Simulation summary

| compound | system | theory | remark | result |
|---|---|---|---|---|
| unpassivated Ir(111) surface | reaction MoOCl4 → MoOCl3* + Cl* (dissociative adsorption), 1.02 nm² cell | RPBE//r²SCAN+rVV10 | r2SCAN+rVV10 missed its lab check on barriers; a higher saddle may lie on the way; a lower path may exist; the saddle covers only a later part of the step; the saddle covers only part of the step | activation energy for the back reaction 0.29 eV |
| Si(110), with one F on each top Si atom | etch step (*Si)(*SiF)SiF2 + F2(g) → (*Si)SiF3 + *SiF2 (F2 breaking the Si-Si chain bond; once the site has reacted with 1 F2), 1.25 nm² cell | rev-vdW-DF2//r²SCAN+rVV10 | r2SCAN+rVV10 missed its lab check on barriers; a ligand bridges two atoms, which the equation doesn't show; a lower path may exist; for an etchant aimed at that atom, though a free one may go elsewhere; the molecule's second half may instead land elsewhere or escape | energy barrier for the reverse reaction 6.58 eV |